Cd3TeSe2 in Fdd2, (001) surface, ending in half a plane of Cd over TeSe2, from the bulk band edges / r2SCAN+rVV10 / electron affinity: 4.52 eV
beta-Ga2O3 in C2/m, Cl on O's site next to Fe on Ga's site / r2SCAN / (0/+1) charge transition level above the VBM: 2.46 eV